Computed values

According to B3LYP-D4/C-PCM with no outer waters, aqueous [Cu(C5H7O2)2]⁻ (distorted trigonal planar, singlet, ligand bound by 1 C and 2 carbonyl O; ligand, in any protonation state: acetylacetonate) has a zero-point energy correction of 579.4 kJ mol⁻¹ and a CN(Cu) of 3.